Simulation summary

compound & space group & system & method & remark & top optical phonon [cm-1] \\
\hline
rhombohedral MgVI$_{4}$ & R$\bar{3}$m & +3.6% uniaxial strain along [11-20] & DFT (LDA) & without LO-TO splitting & 298 \\
tetragonal PdNi$_{4}$AlP & P4/mmm & - & SevenNet-0 (machine-learned potential) & without LO-TO splitting & 326 \\
orthorhombic Ti$_{3}$MoIr$_{2}$ & Cmmm & -1% biaxial strain in the (001) plane & MACE-MPA-0 (machine-learned potential) & without LO-TO splitting & 244 \\
NiSi2 & Fm-3m & - & hybrid DFT (HSE06) & without LO-TO splitting & 335 \\
hexagonal TaRuCo & P6$_{3}$/mmc & +3% uniaxial strain along [0001], other dimensions held & hybrid DFT (HSE06) & without LO-TO splitting & 263 \\
monoclinic InAl$_{3}$N$_{3}$As & Pm & - & SevenNet-0 (machine-learned potential) & without LO-TO splitting & 624 \\
monoclinic NiCu$_{2}$Sn$_{4}$ & C2/m & +2% uniaxial strain along [001] & DFT (r2SCAN) & without LO-TO splitting & 225 \\
hexagonal Mg$_{5}$Si & P$\bar{6}$2m & - & DFT-PBEsol & without LO-TO splitting & 269 \\